DFT results

## rutile SnO2 in P42/mnm, Ag on Sn's site, charge 0, spin 1/2, about C2h symmetry, nucleus: Sn with 6 O at 2.05 to 2.09 Å, 3.71 Å from the atom with the most spin, mean of 2 alike
r²SCAN on HSE06 geometries results
remark: the isotropic part lacks core polarization
isotropic component of the tin-119 hyperfine tensor: 6.67 MHz
anisotropic ¹¹⁹Sn hyperfine coupling constant b (A∥ = a + 2b): -1.10 MHz